With DFT (r2SCAN), we obtain for an O atom (neighbours In at 2.06 Å (which has 4 O), In at 2.06 Å (4 O), In at 2.39 Å (6 O); 3.32 Å from the defect) at interstitial H (charge -1; as H on metal; nearest metals Ga at 1.8 Å, In at 1.8 Å, In at 2.9 Å, Ga at 3.0 Å and Ga at 3.3 Å) in amorphous In-Ga oxide (In:Ga = 2:1) (remark: such values missed their lab check; a learned potential made the glass; usually not the lowest form at this charge) a ¹⁷O quadrupole coupling constant (C_Q) of 5.95 MHz and an asymmetry parameter of the nuclear quadrupole interaction of 0.71.
Calculations on the reaction NH3* + O* → NH2* + OH* on Si-terminated tetragonal MoSi2(112) with rev-vdW-DF2 (remark: not checked against measurements) yield a reaction energy E_rxn, non-interacting separate adsorbates of -0.51 eV.
Calculations on gaseous ZrFCl3 (name: trichlorofluorozirconium) with binary-encounter-Bethe (BEB) theory on Hartree-Fock orbitals with an ωB97M-V threshold (remark: not checked against measurements; Hartree-Fock's electronic state may differ from DFT's) yield a σ_max (total electron-impact ionization) of 12.8 Å² and an incident electron energy at maximum ionization cross section of 79 eV.
Calculations on the reaction 1/2 O2(g) → O(surface) on RuAl(110) slab, initially bare, with O surface coverage of 8.0 atoms per square nanometre (1.00 nm² supercell) with rev-vdW-DF2//r2SCAN+rVV10 (remark: r2SCAN+rVV10 missed its lab check; a rebuilt layer, which a real surface needn't reach; r2SCAN+rVV10's magnetism here may be an artefact) yield a mean differential reaction energy over the range from zero to this coverage of -3.67 eV and an avg. reaction energy, initial coverage 4.0 nm⁻², final coverage as stated of -4.18 eV.